First-principles data

r2SCAN+SOC predicts that a neutral Ta-on-Nb antisite (site 2 of 2) in TaNb2WS8 [R3m] (36-atom cell) has a density of states within about 0.4 eV of the Fermi level of 0.495 states/eV per atom.
TASK gives Nb2CSe2 [No. 164] a density of states within about 0.4 eV of the Fermi level of 0.239 states/eV per atom.
HSE06 gives a neutral Pd-on-Ni antisite in MgScPdNi [F-43m] (32-atom cell) a density of states within about 0.4 eV of the Fermi level of 0.485 states/eV per atom.
HSE12s predicts that a neutral Nb-on-Al antisite (next to 8 Al, 1 Nb, 1 Ti and 2 W) in TiNb2WAl12 [Cmm2] (48-atom cell) has a density of states within about 0.4 eV of the Fermi level of 0.194 states/eV per atom.
MS0 predicts that the point defect Va_Ir× in Fe7Ir [No. 139] (32-atom host supercell) has a density of states within about 0.4 eV of the Fermi level of 0.826 states/eV per atom, a spin polarisation near the Fermi level of -11.52 %, a net spin moment of the cell of 75.39 μB and a largest spin moment on one atom of 2.785 μB.
r2SCAN+SOC gives the point defect Hf_Ta in TaNbRu6 [No. 139] (1 of 4 replaced) a density of states within about 0.4 eV of the Fermi level of 1.102 states/eV per atom.
HSE06 gives the point defect Au_Cu in SrNiCuSi [No. 187] (1 of 8 replaced) a density of states within about 0.4 eV of the Fermi level of 0.389 states/eV per atom.
PBEsol gives YSc2Cu [No. 63] a density of states within about 0.4 eV of the Fermi level of 1.181 states/eV per atom.
r2SCAN+rVV10 predicts that a neutral H interstitial in Ti2RuRh [Fm-3m] (32-atom cell) has a density of states within about 0.4 eV of the Fermi level of 0.810 states/eV per atom.
HSE06 predicts that PuRuB4 [No. 65] (remark: not the ground state) has a density of states within about 0.4 eV of the Fermi level of 0.117 states/eV per atom, a spin polarisation near the Fermi level of 21.92 % and a largest spin moment on one atom of 4.406 μB.
BEEF-vdW gives the point defect As_P in UPTe [No. 139] (1 of 10 replaced) a density of states within about 0.4 eV of the Fermi level of 1.695 states/eV per atom, a spin polarisation near the Fermi level of 74.48 %, a net spin moment of the cell of 17.73 μB and a largest spin moment on one atom of 1.834 μB.
HSE06 gives the point defect Ge_As (site 1 of 2) in K2Mo3As3 [No. 187] (1 of 12 replaced) a density of states within about 0.4 eV of the Fermi level of 0.308 states/eV per atom.
WC gives Ca3Mg2NbO6 [C2] a density of states within about 0.4 eV of the Fermi level of 0.448 states/eV per atom.
r2SCAN+rVV10 predicts that the point defect Cd_Zn in YHfZn2 [No. 123] (1 of 16 replaced) has a density of states within about 0.4 eV of the Fermi level of 0.621 states/eV per atom.
LDA gives B substituting for N (3-fold site) in W2N3 [P63/mmc] (1 in 24) a density of states within about 0.4 eV of the Fermi level of 0.250 states/eV per atom.
HSE06 gives MnNi2Al3 [No. 123] a density of states within about 0.4 eV of the Fermi level of 0.319 states/eV per atom, a spin polarisation near the Fermi level of -7.41 % and a largest spin moment on one atom of 3.800 μB.